Within DFT-HSE06, an As vacancy near the heterointerface of In0.5Ga0.5P grown pseudomorphically on GaAs(001) (7.7 Å inside the GaAs layer from interface no. 1, 4-fold Ga coordination) (remark: one site in one model; the defect moves or rebonds away from this site; this method missed its lab check) is found to have an isotropic 69Ga hyperfine splitting constant of the atom bearing the most spin density, in the -2 charge state of -152.2 MHz. Within DFT-HSE06, a V_N–F pair near the Si3N4/GaN heterointerface on the polar faces (6.0 Å from the Si3N4/N-face GaN(000-1) interface (interface 2), on the GaN side) (remark: one site in one model; this method missed its lab check) is found to have an isotropic 69Ga hyperfine splitting constant of the atom bearing the most spin density, in the +1 charge state of 1911.4 MHz.